Simulation summary

At the rev-vdW-DF2 level, the reaction TaH2(NH2)Cp2* → TaH2Cp2* + NH2* on N-terminated ε-TaN(10-11) (remark: this method missed its lab check; the barrier may be too low, as DFT didn't follow the whole path) shows an ETS − EIS, with the adsorbed reactant as initial state of 1.12 eV. At the RPBE//rev-vdW-DF2 level, the reaction TiI4* → TiI3* + I* on Si-terminated C54-TiSi2(111) precovered with 5.9 I per nm² (1.36 nm² cell) (remark: the layer has a lower arrangement that the search missed; the surface itself rearranges; only an estimate, as no saddle converged; the reactant is unbound in this method, so this means little) shows an ETS − EIS, with the adsorbed reactant as initial state of 4.28 eV.